- ordered InP0.375As0.625 in Pm, Pm order with 54% unlike pairs: GGA-PBEsol energy relative to the Pm order with 46% unlike pairs -0.599 meV/atom
- ordered Mg0.5Cd0.25Zn0.25Te in Cm: GGA-PBEsol (remark: doubtful: it includes the strain energy of another functional's geometry) energy relative to the Pm order with 46% unlike pairs -0.350 meV/atom
- ordered HgSe0.25Te0.5S0.25 in P1: optB88-vdW (remark: doubtful: it includes the strain energy of another functional's geometry) energy relative to the Pm order with 46% unlike pairs 4.025 meV/atom
- ordered CdSe0.375Te0.625 in Pm, Pm order with 54% unlike pairs: MACE-MPA-0 (machine-learned potential) energy relative to the Pm order with 46% unlike pairs 0.297 meV/atom